| compound | case | theory | remark | TS energy shift, covered minus clean surface, gas-referenced [eV] |
|---|---|---|---|---|
| the reaction Si2H6* → SiH3SiH2* + H* on Ni/Si-terminated NiSi(111) precovered with 1.9 Me-amd per nm² | 1.54 nm² cell, Me-amd: N,N'-dimethylacetamidinate | rev-vdW-DF2 | this method missed its lab check on clean surfaces' barriers; the layer rearranges into a higher form than its reference, and a lower one may exist; the search may have missed a lower arrangement of the layer; getting through the layer probably has a higher barrier; it binds differently on the clean surface; the clean surface's cell may differ in width; the clean surface's value is doubtful | 0.20 |
| decomposition of surface-bound CH3CH2I to surface-bound CH3CHI and H on Rh(111) with 3.0 coadsorbed CH2CHCH2 per nm² | A = 1.01 nm² | RPBE//rev-vdW-DF2 | the barrier may be too high, as the path starts above the reactants' lowest state; the clean surface's value is doubtful | 1.43 |
| reaction Ir(EtCp)(cod)* → Ir(EtCp)* + cod* on Ir(111) precovered with 1.2 (EtCp) per nm² | 1.61 nm² cell, cod: 1,5-cyclooctadiene | rev-vdW-DF2 | this method missed its lab check on clean surfaces' barriers; a lower path, on which other bonds change too, may exist; DFT didn't follow the whole path; it binds differently on the clean surface; the clean surface's value is doubtful | 0.50 |
| the reaction MoCp2Cl2* → Mo(cyclo[CCHCHCHCH])CpCl2* + H* on Mo(110) precovered with 11.4 H per nm² | 1.75 nm² cell | optB88-vdW//rev-vdW-DF2 | the same calculation in rev-vdW-DF2 missed its lab check on clean surfaces' barriers; it binds differently on the clean surface | 1.03 |
| the reaction H2* → 2 H* on Al/Ir-terminated IrAl(110) precovered with 4.9 I per nm² | 1.02 nm² cell | r2SCAN+rVV10//rev-vdW-DF2 | the same calculation in rev-vdW-DF2 missed its lab check on clean surfaces' barriers; the clean surface's value is doubtful; it binds differently on the clean surface | 0.97 |
| reaction Ru(cymene)(chd)* + O* → Ru(cymene)* + cyclo[CH(O)CH2CH2CHCHCH]* on Ru(10-15) precovered with 5.9 O per nm² | 1.69 nm² cell, chd: 1,3-cyclohexadiene, cymene: p-cymene | r2SCAN+rVV10//rev-vdW-DF2 | the same calculation in rev-vdW-DF2 missed its lab check on clean surfaces' barriers; the barrier may be far too high, as the path may not begin at the reactant's lowest pose; the layer rearranges into a higher form than its reference, and a lower one may exist; the search may have missed a lower arrangement of the layer; a lower path, on which other bonds change too, may exist; the clean surface was searched harder than the layer; an earlier saddle may be higher; the clean surface's cell may differ in width; the clean surface's value is doubtful | 4.39 |
| the reaction SiH2Cl2* → SiH2Cl* + Cl* on Si-terminated CoSi2(111) precovered with 1.3 iPr-amd per nm² | 1.49 nm² cell, iPr-amd: N,N'-diisopropylacetamidinate | rev-vdW-DF2 | this method missed its lab check on clean surfaces' barriers; the clean surface was searched harder than the layer; the clean surface's cell may differ in width | 0.12 |
| reaction ScCp2Cl* → ScCpCl* + (Cp)* on Al/Sc-terminated Al3Sc(111) precovered with 10.3 Sc per nm² | A = 2.03 nm² | optB88-vdW//rev-vdW-DF2 | the same calculation in rev-vdW-DF2 missed its lab check on clean surfaces' barriers; the program warned about an electronic state; DFT didn't follow the whole path; it binds differently on the clean surface; the clean surface's value is doubtful | -1.74 |
| H transfer to the surface (SiH3Cl* → SiH2Cl* + H*) on the Si-terminated TaSi2(10-12) slab with a preadsorbed Cl layer of 9.2 atoms nm⁻² | A = 1.53 nm² | r2SCAN+rVV10//rev-vdW-DF2 | the same calculation in rev-vdW-DF2 missed its lab check on clean surfaces' barriers; the layer has a lower arrangement that the search missed; the barrier may be too high, as the path starts above the reactants' lowest state; the surface itself rearranges; counts from the reactant's rearranged layer; the top may be too high, as its layer is in a higher form than the reactant's; may include a further rebuilding of the surface; the layer is metastable; it binds differently on the clean surface | 2.39 |